Crystal, Case, Functional, Remark, Result
the reaction MoOI4* → MoI4* + O* on Si-terminated hexagonal MoSi2(10-11), -, rev-vdW-DF2, this method puts whole depositions too far uphill; the surface itself rearranges, ΔE_rxn (species adsorbed separately) -0.65 eV
the reaction CH3NH* → CH3* + NH* on Ru(10-11), -, r²SCAN+rVV10//rev-vdW-DF2, not checked against measurements, ΔE_rxn (species adsorbed separately) -1.17 eV
bond scission of adsorbed CH3N that gives CH3* and N* on molybdenum (110), -, r²SCAN+rVV10//rev-vdW-DF2, not checked against measurements, ΔE_rxn (species adsorbed separately) -0.64 eV
the reaction CCHCHCCCHO* + O* → CCHCHCCCO* + OH* on Ir(211), -, rev-vdW-DF2, not checked against measurements, ΔE_rxn (species adsorbed separately) 0.15 eV
"amorphous Si2N2O (1.7 NH2/nm², 3.4 OH/nm², 3.4 NH/nm²)", "reaction N-H* + Hf(NEtMe)4 → N-Hf(NEtMe)3* + HNEtMe (Hf(NEtMe)4 = tetrakis(ethylmethylamido)hafnium), lateral cell area: 1.18 nm²", ωB97M-V//r²SCAN+rVV10, not checked against measurements; its edge-sharing tetrahedra may be unusually reactive; one patch of a glass that a learned potential made; the gaseous product is hardly bound there; the slab has a lower form, "final-state energy with products adsorbed, relative to reactants at infinite separation -1.32 eV"
(111)-oriented rhodium with a clean surface, "etch step HBr(g) → Br (on 3 Rh) + H (on 3 Rh) (HBr breaking its H-Br bond), lateral cell area of 0.99 nm²", rev-vdW-DF2//r²SCAN+rVV10, not checked against measurements; its electronic state is in doubt; r2SCAN+rVV10's magnetism here may be an artefact, reaction energy ΔEr from the isolated reactants to the product -2.22 eV
"decomposition of adsorbed SiH3N(C(CH3)(NCH3))(CH3) to adsorbed N,N'-dimethylacetamidinate and adsorbed SiH3 over Si-terminated CoSi2(111)", "Me-amd: N,N'-dimethylacetamidinate", rev-vdW-DF2, not checked against measurements, ΔE_rxn (species adsorbed separately) -1.04 eV
a-SiO2 slab with 4.1 surface OH per nm², "reaction O-[C2H6ClSi]* + Hf(NMe2)4 → O-Hf(NMe2)3* + [C2H6ClSi]NMe2 (Hf(NMe2)4 = tetrakis(dimethylamido)hafnium) at a full inhibitor layer of dichlorodimethylsilane (bound by SiMe2Cl2 + H* → SiC2H6Cl* + HCl; 2.8 per nm²), lateral cell area: 1.45 nm²", optB88-vdW//r²SCAN+rVV10, not checked against measurements; one patch of a glass that a learned potential made; the slab has a lower form, "final-state energy with products adsorbed, relative to reactants at infinite separation 0.26 eV; ΔEr for non-interacting reactants going to non-interacting products -0.63 eV"